Cu2CdSnTe4 in Aem2 | DFT-HSE06 (remark: doubtful: it includes the strain energy of another functional's geometry) | energy relative to the I-42m order: 74.05 meV/atom